bixbyite In<sub>2</sub>O<sub>3</sub>, Au<sub>In</sub>, on the In site with 6 O neighbours at a mean 2.19 Å, net spin 1 μB at charge +1 and 0 μB at charge 0, in a metastable form at charge +1 by DFT-HSE06 (remark: one charge is never the lowest (negative U); such values missed their lab check) -> lattice relaxation energy in charge state +1, starting from the relaxed structure of charge state 0 0.86 eV, dimensionless Huang–Rhys coupling constant S for the defect relaxing in charge state +1 from its charge 0 geometry 25, 1D effective phonon energy ħΩ, charge +1, +1/0 CCD 29 meV, lattice relaxation energy in charge state 0, starting from the relaxed structure of charge state +1 1.05 eV, dimensionless Huang–Rhys coupling constant S for the defect relaxing in charge state 0 from its charge +1 geometry 33, 1D effective phonon energy ħΩ, charge 0, +1/0 CCD 28 meV